Simulation summary

- Rb2PdSSe [Imm2]: r²SCAN unit-cell edge length a 3.725 Å, length of lattice vector b 10.01 Å, c 7.521 Å, mass per unit volume 4.599 g cm⁻³, nearest-neighbor distance averaged over all atoms 2.817 Å, minimum atomic pair distance r_min 2.404 Å
- Pt2B [P63/mmc], point defect Br_{B}, 1 in every 8 substituted: r²SCAN unit-cell edge length a 3.061 Å, c 10.09 Å, mean distance between the dopant and its 6 nearest neighbours 2.451 Å, relative variation of the volume per atom 6.622 %
- CrFeIr2 [Pmm2], Mo substituting for Cr, 1 in 8: r²SCAN (remark: doubtful) unit-cell edge length a 2.778 Å, length of lattice vector b 4.261 Å, c 4.549 Å, mean distance between the dopant and its 12 nearest neighbours 2.683 Å, relative variation of the volume per atom 8.016 %
- MgZr4Cu [P4/mmm]: r²SCAN unit-cell edge length a 3.166 Å, c 12.74 Å
- Sr2PtAl [R3m]: r²SCAN unit-cell edge length a 4.335 Å, c 25.12 Å, mass per unit volume 4.841 g cm⁻³, nearest-neighbor distance averaged over all atoms 2.909 Å, minimum atomic pair distance r_min 2.503 Å
- KNaZnO2 [C2/c]: HSE unit-cell edge length a 7.010 Å, length of lattice vector b 9.690 Å, c 5.521 Å, mass per unit volume 3.499 g cm⁻³, nearest-neighbor distance averaged over all atoms 2.189 Å, conventional-cell β 126.2 deg
- Zr3Pt2NiAl3 [P-62m]: r²SCAN unit-cell edge length a 7.058 Å, c 3.569 Å, mass per unit volume 8.665 g cm⁻³, nearest-neighbor distance averaged over all atoms 2.639 Å, average bond length from Pt to its 9 closest atoms 2.778 Å
- Rh3Co [P63/mmc]: r²SCAN unit-cell edge length a 5.339 Å, c 4.288 Å
- BaAgIn6 [P4/mmm], point defect Pd_{Ag}, 1 in every 4 substituted: r²SCAN unit-cell edge length a 4.959 Å, c 8.969 Å, mean distance between the dopant and its 8 nearest neighbours 2.821 Å, relative variation of the volume per atom -1.143 %
- Hf5ZnSb3 [P63/mcm], In substituting for Sb, 8.33% In: r²SCAN unit-cell edge length a 8.561 Å, c 5.751 Å, mean distance between the dopant and its 9 nearest neighbours 3.019 Å, relative variation of the volume per atom 0.146 %
- Ti3Sn [Pm-3m]: GGA-PBEsol unit-cell edge length a 4.113 Å
- baddeleyite-type TiO2 [P21/c]: HSE unit-cell edge length a 4.796 Å, length of lattice vector b 4.847 Å, c 5.026 Å
- CrNbCN [P4/mmm], point defect P_{N}, 1 in every 8 substituted: r²SCAN unit-cell edge length a 3.126 Å, c 4.335 Å, mean distance between the dopant and its 6 nearest neighbours 2.352 Å, relative variation of the volume per atom 3.053 %
- Ga7AlTe3Se5 [P3m1]: r²SCAN+D3(BJ) unit-cell edge length a 3.877 Å, c 32.88 Å
- pyroxene NaMnGe2O6, point defect N_{O} (4-fold site), dopant: N, 4.17%: HSE unit-cell edge length a 9.886 Å, length of lattice vector b 8.733 Å, c 5.600 Å, mean distance between the dopant and its 2 nearest neighbours 1.854 Å, relative variation of the volume per atom -0.944 %
- EuPt4In [F-43m], point defect Ba_{Eu}, 1 in every 4 substituted: GGA-PBEsol unit-cell edge length a 7.617 Å, mean distance between the dopant and its 16 nearest neighbours 3.245 Å, relative variation of the volume per atom 1.506 %